When BaCu$_{2}$La$_{3}$N$_{4}$ (Amm2, orthorhombic) is calculated with DFT-r2SCAN, the bulk modulus B is 97 GPa.

We ran DFT-r2SCAN on calcium thorium phosphate (Pnma, orthorhombic) and found that its bulk modulus B is 91 GPa.